Computed values

crystal  space group  system  theory  remark  electron effective mass [electron masses]  expt.
indium phosphide  -  -0.75% biaxial strain in the (001) plane  RPBE  -  0.04  unstrained InP (zincblende, F-43m): electron mass 0.08 m_e (298 K)
Rb2Sb2Al2O7  P-3m1, #164  -  r2SCAN+rVV10  -  0.68  -
zinc blende ZnS  F-43m, #216  -  DFT (PBEsol)  -  0.17  electron mass 0.34 m_e (zincblende, average mass at zone centre)
GaAl2SbAs2  I-4m2  -  DFT (r2SCAN)  -  0.19  -
ScAgSe2  P-3m1  -  rev-vdW-DF2  -  0.51  -
O3-NaScO2  R-3m, #166  +2% biaxial strain in the (0001) plane  PW91  -  1.30  -
Al2AsSb  P-4m2, #115  at 1 GPa  DFT (PBEsol)  -  0.14  -
Al2PSb  P-4m2, #115  +0.75% uniaxial strain along [001]  LAK  doubtful  0.29  -
HgMgSeTe  Pmm2, #25  -  DFT (PBEsol)  -  0.06  -
rock salt lithium chloride  Fm-3m, #225  +1.2% biaxial strain in the (001) plane  DFT (r2SCAN)  -  0.46  -
Al3PAs2  P3m1, #156  +1% biaxial strain in the (10-10) plane  DFT (PBEsol)  -  0.32  -
zinc telluride  -  at 2 GPa  PBE+U  -  0.10  ZnTe (cubic (Td), F-43m) at ambient pressure: electron mass 0.12 m_e (single crystal)